chalcopyrite AgGaTe$_{2}$ / G0W0 with the Wannier-Mott model (from r2SCAN) / G0W0-BSE energy of the first direct exciton: 1.22 eV
LiZnP [F-43m] / G0W0 with the Wannier-Mott model (from r2SCAN) (remark: with the binding by the Wannier-Mott model) / G0W0-BSE energy of the first direct exciton: 2.71 eV
Zn2Ti3O8 [P63mc] / G0W0 with the Bethe-Salpeter equation (from r2SCAN) / G0W0-BSE energy of the first direct exciton: 3.85 eV / theoretical binding energy of the exciton associated with the optical gap: 0.66 eV
TlSbO$_{3}$ [R-3] / G0W0 with the Bethe-Salpeter equation (from r2SCAN) / G0W0-BSE energy of the first direct exciton: 3.89 eV / theoretical binding energy of the exciton associated with the optical gap: 0.43 eV